First-principles data

Calculations on ordered Ta$_{0.5}$Nb$_{0.5}$As [No. 44] (-0.5% biaxial strain in the (001) plane) with PBEsol yield an E$_{strained}$ − E$_{unstrained}$ of 0.954 meV atom⁻¹ and a mean in-plane stress σ$_∥$ (positive = tensile) of -1.737 GPa.

With PBEsol, we obtain for TaVCN [No. 160] (on the lattice of TaNbCN) a density of states within about 0.2 eV of the Fermi energy of 0.498 states/eV per atom and a mean carrier speed at the Fermi energy of 4.095 10⁵ m/s.

With PBE, we obtain for ZnIn$_6$GeN$_8$ [No. 156] a lattice parameter a of 6.975 angstrom, a lattice parameter c of 5.640 angstrom, a density ρ of 6.561 g cm⁻³ and an average nearest-neighbor distance of 2.035 angstrom.

With PBEsol, we obtain for FeNiB$_2$ [No. 38] a density of states within about 0.2 eV of the Fermi energy of 0.423 states/eV per atom, a mean carrier speed at the Fermi energy of 3.219 10⁵ m/s, a spin polarization near E$_F$ of 6.73 % and a largest single-site spin moment (m$_{max}$) of 1.129 μB.

Calculations on In$_4$YAl$_3$N$_8$ [No. 8] with SCAN (remark: doubtful) yield an orientationally averaged effective hole mass (harmonic average) of 0.555 m₀.

With PBE+D3, we obtain for ordered Hg$_{0.5}$Mg$_{0.5}$Se$_{0.5}$Te$_{0.5}$ [No. 25] a lowest zone-center optical phonon frequency (negative if imaginary) of 22.86 cm-1.

With PBE, we obtain for Ni4N [P-43m] a density ρ of 7.678 g cm⁻³, an average nearest-neighbor distance of 1.752 angstrom, a lattice parameter a of 3.775 angstrom and an average Ni-site bond length (first coordination sphere) of 1.752 angstrom.

With HSEsol, we obtain for GeTi2O6 [C222] a calculated lowest direct band-gap energy E$_{dir}$ of 5.298 eV.